Task: estimate the r²SCAN+DMFT at 600 K with a fixed double counting result for MnMoNb4 [#123] (double counting: fixed, bands: r2scan, kelvin: 600) (remark: with mostly assumed scattering).
Answer: paramagnetic DMFT electronic thermal conductivity at 600 K 79.7 W m-1 K-1

Q: What does r²SCAN+DMFT at 600 K with J = 0.3 eV and a fixed double counting give for MnFeAl4 [P4/mmm] (j: 0.3, double counting: fixed, bands: r2scan, kelvin: 600) (remark: with mostly assumed scattering)?
A: The paramagnetic DMFT electronic thermal conductivity at 600 K is 6.0 W m-1 K-1.

Task: estimate the r²SCAN+DMFT at 600 K with a fixed double counting result for Fe3VSi2 [#164] (remark: with mostly assumed scattering).
Answer: paramagnetic DMFT electronic thermal conductivity at 600 K 5.7 W m-1 K-1

Q: What does r²SCAN+DMFT at 600 K with a fixed double counting give for Co16Ta6Ge7 [#225] (remark: with mostly assumed scattering)?
A: The paramagnetic DMFT electronic thermal conductivity at 600 K is 8.1 W m-1 K-1.

Q: What does r²SCAN+DMFT at 600 K with a fixed double counting give for GdYCo4B4 [P4/mmm] (remark: with mostly assumed scattering)?
A: The paramagnetic DMFT electronic thermal conductivity at 600 K is 33.4 W m-1 K-1.

Task: estimate the r²SCAN+DMFT at 600 K with a fixed double counting result for CoTc8 [#139] (remark: with mostly assumed scattering).
Answer: paramagnetic DMFT electronic thermal conductivity at 600 K 109.9 W m-1 K-1

Task: estimate the r²SCAN+DMFT at 600 K with J = 0.3 eV and a fixed double counting result for GaCoMn [#107] (j: 0.3, double counting: fixed, bands: r2scan, kelvin: 600) (remark: with mostly assumed scattering).
Answer: paramagnetic DMFT electronic thermal conductivity at 600 K 20.8 W m-1 K-1

Task: estimate the r²SCAN+DMFT at 600 K with a fixed double counting result for Co2ThGe2 [#139] (remark: with mostly assumed scattering).
Answer: paramagnetic DMFT electronic thermal conductivity at 600 K 27.8 W m-1 K-1